Computed values

[r2SCAN] amorphous InGaZnO4 (cooled at 270 K/ps), nearest metal to an H on metal at an O vacancy holding two H (charge 0) (remark: such values missed their lab check; a learned potential made the glass; some sites include a lasting rearrangement of the glass): size of the quadrupole coupling C_Q of ⁶⁷Zn (mean over 5 sites where that is Zn) = 19.6 MHz, size of the quadrupole coupling C_Q of ⁶⁷Zn (lowest of 5 sites where that is Zn) = 13.4 MHz, size of the quadrupole coupling C_Q of ⁶⁷Zn (highest of 5 sites where that is Zn) = 23.1 MHz, scatter (1σ) of the size of the quadrupole coupling C_Q of ⁶⁷Zn (over 5 sites where that is Zn) = 3.9 MHz, size of the quadrupole coupling C_Q of ⁷¹Ga (mean over 8 sites where that is Ga) = 21.5 MHz, size of the quadrupole coupling C_Q of ⁷¹Ga (lowest of 8 sites where that is Ga) = 5.7 MHz